compound; symmetry; case; theory; remark; substitution energy E_sub [eV]
ZrCo3B2; R-3m; V substituting for Zr (site 1 of 2), 1 in 6; r2SCAN meta-GGA; -; 0.88
Ta4Nb4AsP7; Cm; substitutional molybdenum impurity at the tantalum site (Mo_{Ta}) (site 2 of 4), 1 in 8; PET-OMat-S (machine-learned potential); -; 0.69
V2MoIr; Fm-3m; substitutional nickel impurity at the iridium site (Ni_{Ir}), 1 in 8; DFT (PBEsol); -; 1.02
Sc2HfRu3; P-3m1; substitutional palladium impurity at the ruthenium site (Pd_{Ru}) (next to 1 Hf and 7 Sc), 1 in 18; BEEF-vdW; doubtful: it includes the strain energy of another functional's geometry; -0.93